a-SiO2 with 4.1 F atoms/nm², etch step (*O)2SiF2 + CF2(g) → (*O)SiF2-CF2-*O (CF2 inserting into the Si-O back bond; once the site has reacted with 1 HF), at a site with one Si that starts bonded to F at 1.56, F at 1.57, O at 1.60 and O at 1.60 Å, whose 1.60 Å bond breaks, 1.45 nm² cell | r²SCAN+rVV10 (remark: this method missed its lab check on barriers; one patch of a glass that a learned potential made; one site of one small amorphous model; the surface is metastable, as it has a lower form) | activation barrier (from the adsorbed state): 0.51 eV | transition-state energy (relative to the separated reactants): 0.23 eV | reverse barrier: 1.13 eV | overall barrier (largest rise from any state to a later one): 0.51 eV